| crystal | symmetry | theory | electron effective mass m* [m_0] |
|---|---|---|---|
| monoclinic sodium metaborate | #9 | MGGAC | 0.61 |